Compound	Space group	Case	Theory	Remark	Result	experimental value
ReO3-type AlF3	-	neutral interstitial aluminum, 64 atoms per supercell	PBEsol	doubtful	computed widest gap near the Fermi level 3.983 eV	undoped AlF3 (R-3c): band gap 11.0 eV (approximate value)
orthorhombic CdZnGeO4	#24	neutral missing germanium atom, 28 atoms per supercell	PBEsol	-	net spin moment of the cell 4 μB; largest spin moment on one atom 0.616 μB	-
(0001) rhombohedral Ti2W3 surface	#166	film thickness 9.1 Å	r²SCAN	-	mean distance to the nearest neighbour 2.620 Å; distance between the film's outermost nuclei 7.914 Å; shortest distance between two atoms 2.572 Å	-
In2PbF4	I4/mmm	-	rev-vdW-DF2	doubtful: it includes the strain energy of another functional's geometry	formation energy -2.0 eV/atom	-
rhombohedral Hf6TiC7	#166	-	r²SCAN	-	lattice constant a 3.255 Å; lattice constant c 55.69 Å	-
tetragonal Al4P2BiAs	#82	-	PBEsol	-	bulk modulus 70 GPa	-
AgCu9	P4/mmm	(101) surface, 5.1 Å film	HSE06	doubtful: the k-mesh, or the interpolation on it, may be too coarse	density of states within about 0.2 eV of the Fermi level 0.283 states/eV per atom	-
(0001) rhombohedral Y2Pt6P surface	#166	film thickness 5.7 Å	HSE06	doubtful: it includes the strain energy of another functional's geometry	surface energy 1.0 J/m2	-
hexagonal AlB2	#191	manganese-for-aluminum substitution, 1/24 substitution	PBEsol+SOC	-	density of states within about 0.4 eV of the Fermi level 0.140 states/eV per atom; net spin moment of the cell 2.278 μB; largest spin moment on one atom 2.121 μB; largest orbital moment on one atom, in size 0.002 μB	-
ivsite (Na3HS2O8)	-	phosphorus-for-oxygen substitution (site 2 of 8), 1/32 substitution	PBEsol	doubtful: the cell isn't fully relaxed	net spin moment of the cell 1 μB; largest spin moment on one atom 0.121 μB	-
CuTa2O6	Imm2	Nb substituting for Ta, 1 in 8	vdW-DF2	-	net spin moment of the cell 3.998 μB; largest spin moment on one atom 0.574 μB	-
(010) monoclinic ordered Mg0.4Cd0.6S0.2Te0.8 surface	#8	film thickness 9.0 Å	r²SCAN	-	electron affinity 3.5 eV	-
monoclinic RbCaBrI2	#11	sulfur-for-bromine substitution, 1/6 substitution	HISS	doubtful	computed widest gap near the Fermi level 2.660 eV	-
monoclinic ScAuOSe	#4	neutral missing scandium atom (site 2 of 2), 32 atoms per supercell	r²SCAN	doubtful	net spin moment of the cell 0.333 μB; largest spin moment on one atom 0.078 μB	-
ScIn2N3	Immm	(010) surface, 11.6 Å film	HSEsol	-	electron affinity 3.0 eV	-
monoclinic V2MnBr6	#12	isolated sheet, 2-layer slab	optB86b-vdW	not the ground state	ionization energy 4.7 eV	-
monoclinic Tl4ZrS4	#12	calcium-for-thallium substitution (4-fold site), 1/12 substitution	r2SCAN+rVV10	doubtful	net spin moment of the cell 0.365 μB; largest spin moment on one atom 0.073 μB	-
tetragonal Ba2SnBi2	#127	-	PBEsol	-	volume 36 Å³/atom	-
(100) monoclinic Ti2Mo3 surface	#12	film thickness 19.0 Å	r2SCAN+rVV10	doubtful: it includes the strain energy of another functional's geometry	surface energy 2.7 J/m2	-
(100) tetragonal Tl2MnSnTe4 surface	#121	film thickness 12.6 Å	optB88-vdW	not the ground state; doubtful: it includes the strain energy of another functional's geometry	surface energy 0.3 J/m2	-
hexagonal BaMg6Ag4	#187	-	N12	-	density of states within about 0.4 eV of the Fermi level 0.542 states/eV per atom	-
(10-10) hexagonal FeCo5 surface	#189	film thickness 3.7 Å	LDA	-	density of states within about 0.2 eV of the Fermi level 1.326 states/eV per atom; largest spin moment on one atom 2.486 μB	-
orthorhombic ScPtGa	#62	tantalum-for-scandium substitution, 1/8 substitution	HSE06	-	substitution energy 1.9 eV	-
trigonal ordered Rb0.5K0.5ZnP	#164	-	MACE-MPA-0+D3(BJ) (machine-learned potential)	-	formation energy -0.4 eV/atom	-
rhombohedral Ga7P6Sb	#160	neutral antisite antimony on the gallium sublattice (site 4 of 7), 42-atom supercell, referenced to the pure elements	r²SCAN	-	formation energy 3.2 eV	-
(100) tetragonal Fr2AgAuCl6 surface	#139	film thickness 14.5 Å	r2SCAN+rVV10	-	ionization energy 6.5 eV	-
Ca3InN3	Cmcm	-	HSE06	-	computed widest gap near the Fermi level 0.949 eV; computed gap between filled and empty levels 0.949 eV	-
Hf4NbC2N3	Cm	neutral Hf vacancy (site 2 of 4), 30-atom cell, from the pure elements	PBEsol	-	formation energy 4.3 eV	-
trigonal ordered BaIn0.25Ga0.75Bi	#156	-	r²SCAN	-	formation energy -0.7 eV/atom	-
Pd6NiCu	P4/mmm	Fe substituting for Ni, 1 in 4	PBEsol	-	density of states within about 0.4 eV of the Fermi level 1.272 states/eV per atom; spin polarisation near the Fermi level -22.60 %; net spin moment of the cell 8.301 μB; largest spin moment on one atom 3.308 μB	-
Ir	-	(0001)-oriented slab, approximately 13 Å thick, with Pt on the outermost Ir sites	WC	-	work function 5.6 eV	-
(001) cubic Ba3Pd4Zn4 surface	#217	film thickness 7.9 Å	r²SCAN	-	mean distance to the nearest neighbour 2.695 Å; distance between the film's outermost nuclei 6.910 Å; shortest distance between two atoms 2.418 Å	-